DFT results

Task: estimate the ωB97M-V//ωB97X-D3(BJ) result for the gas-phase dissociative ionization e⁻ + InH2(NH2) → InH2 + NH2⁺ + 2 e⁻ (remark: not checked against measurements).
Answer: thermochemical threshold at 0 K 14.41 eV